Calculated properties

amorphous In-Ga-Zn oxide (In:Ga:Zn = 1:3:6), Ga atom (bonded to 5 O; 3.97 Å from the defect) at an O vacancy holding one H (charge -1; as H on metal; the missing O was bonded to 2 Ga and 1 Zn; nearest metals Ga at 1.7 Å, Zn at 1.9 Å, Ga at 2.5 Å, Zn at 3.2 Å and Ga at 3.3 Å) by r2SCAN (remark: not checked against measurements; a learned potential made the glass; it may ionize in a larger cell; metals trap two of the electrons, and in HSE06 such forms are almost never as stable as charge +1; without the cell's charged background, about 0.2 eV higher per unit of positive charge; with the core hole its sign may differ) -> Ga 1s BE shift (initial state only) vs. mean Ga BE of the defect-free film -0.13 eV, initial-state Ga 1s core-level binding energy shift relative to the same atom in the defect-free structure -0.04 eV
amorphous Ga-Zn mixed oxide with a molar Ga-to-Zn ratio of 5:1, Ga atom (bonded to 5 O; to 4 O without the defect; 3.38 Å from the defect) at an O vacancy holding two H (charge 0; as two H on metals; the missing O was bonded to 3 Ga; nearest metals Ga at 1.7 Å, Ga at 1.9 Å, Ga at 2.1 Å, Zn at 2.9 Å and Ga at 3.0 Å) by r2SCAN (remark: not checked against measurements; a learned potential made the glass; with the core hole its sign may differ) -> Ga 1s BE shift (initial state only) vs. mean Ga BE of the defect-free film -0.02 eV, initial-state Ga 1s core-level binding energy shift relative to the same atom in the defect-free structure 0.11 eV
amorphous In-Ga-Zn oxide (In:Ga:Zn = 1:4:1), Ga atom (bonded to 5 O; 3.36 Å from the defect) at an O vacancy holding one H (charge -1; as H on metal; the missing O was bonded to 1 In, 2 Ga and 1 Zn; nearest metals Ga at 1.7 Å, Zn at 2.1 Å, In at 2.3 Å, Ga at 2.6 Å and Ga at 3.4 Å) by r2SCAN (remark: not checked against measurements; a learned potential made the glass; metals trap two of the electrons, and in HSE06 such forms are almost never as stable as charge +1; includes a lasting rearrangement of the glass; without the cell's charged background, about 0.2 eV higher per unit of positive charge; with the core hole its sign may differ) -> Ga 1s BE shift (initial state only) vs. mean Ga BE of the defect-free film -0.44 eV, initial-state Ga 1s core-level binding energy shift relative to the same atom in the defect-free structure -0.15 eV
Ga2O3 (amorphous), Ga atom (with a share of the trapped electrons; neighbours O at 1.85, 1.93 and 1.99 Å; nearest metal Ga at 2.47 Å; 1.46 Å from the defect) at an O vacancy with one H 2.4 Å away (charge -1; as H on metal; the missing O was bonded to 4 Ga; the metals nearest to the vacant site are Ga at 1.2 Å, Ga at 1.5 Å, Ga at 3.2 Å, Ga at 3.4 Å and Ga at 3.4 Å) by r2SCAN (remark: not checked against measurements; a learned potential made the glass; metals trap two of the electrons; without the cell's charged background, about 0.2 eV higher per unit of positive charge; with the core hole its sign may differ) -> Ga 1s BE shift (initial state only) vs. mean Ga BE of the defect-free film 0.29 eV, initial-state Ga 1s core-level binding energy shift relative to the same atom in the defect-free structure 0.56 eV